Simulation summary

MACE-MPA-0 (machine-learned potential) run on Gd2SSe2 (P-6m2) finished: elastic constant C44 = 15.59 GPa
PET-OMat-S (machine-learned potential) run on trigonal CdZn3S3Se (P3m1, #156) finished: elastic constant C44 = 23.17 GPa, Poisson's ratio (Hill average) = 0.306, longitudinal speed of sound in a polycrystal = 4.632 km/s, transverse speed of sound in a polycrystal = 2.451 km/s, elastic Debye temperature = 289.0 K
PET-OMat-S+D3(BJ) (machine-learned potential) run on rhombohedral BiSbSeTe2 (R3m, #160) finished: elastic constant C44 = 30.99 GPa
vdW-DF run on cubic LiPdIn2 (Fm-3m, #225) finished: elastic constant C44 = 33.68 GPa, Poisson's ratio (Hill average) = 0.345, longitudinal speed of sound in a polycrystal = 3.260 km/s, transverse speed of sound in a polycrystal = 1.584 km/s, elastic Debye temperature = 195.7 K
PET-OMat-S (machine-learned potential) run on ε-TaN (P-62m, #189) finished: elastic constant C44 = 192.5 GPa, Poisson's ratio (Hill average) = 0.256, longitudinal speed of sound in a polycrystal = 6.252 km/s, transverse speed of sound in a polycrystal = 3.579 km/s, elastic Debye temperature = 523.5 K
PET-OMat-S (machine-learned potential) run on rhombohedral SrTiNi2As2 (R3m, #160) finished: elastic constant C44 = 34.34 GPa, Poisson's ratio (Hill average) = 0.283, longitudinal speed of sound in a polycrystal = 4.816 km/s, transverse speed of sound in a polycrystal = 2.648 km/s, elastic Debye temperature = 330.6 K
MACE-MPA-0 (machine-learned potential) run on Lu2AsBi (R-3m) finished: elastic constant C44 = 52.08 GPa, Poisson's ratio (Hill average) = 0.264, longitudinal speed of sound in a polycrystal = 3.380 km/s, transverse speed of sound in a polycrystal = 1.914 km/s, elastic Debye temperature = 213.1 K
DFT (PBE) run on Al4NP2As (R3m) finished: elastic constant C44 = 40.45 GPa
PET-MAD-S 1.6 (machine-learned potential) run on Cs3HBr2 (P-6m2) finished: elastic constant C44 = 4.05 GPa, Poisson's ratio (Hill average) = 0.328, longitudinal speed of sound in a polycrystal = 2.135 km/s, transverse speed of sound in a polycrystal = 1.081 km/s, elastic Debye temperature = 102.6 K
PET-OMat-S (machine-learned potential) run on tetragonal NiW (P4/mmm, #123), in the NiFe lattice finished: elastic constant C44 = 275.8 GPa
PET-OMAD-S (machine-learned potential) run on TiSiC2 (P3m1) finished: elastic constant C44 = 49.34 GPa, Poisson's ratio (Hill average) = 0.309, longitudinal speed of sound in a polycrystal = 8.987 km/s, transverse speed of sound in a polycrystal = 4.727 km/s, elastic Debye temperature = 695.2 K
MACE-MPA-0 (machine-learned potential) run on trigonal GaAlBi2 (P3m1, #156), in the GaAlSb2 lattice finished: elastic constant C44 = 10.79 GPa, Poisson's ratio (Hill average) = 0.419, longitudinal speed of sound in a polycrystal = 3.599 km/s, transverse speed of sound in a polycrystal = 1.343 km/s, elastic Debye temperature = 146.3 K